Simulation summary

Calculations on Sc2BiO4I [P4/mmm] with MACE-MPA-0 (machine-learned potential) yield a volume of 19 Å³/atom.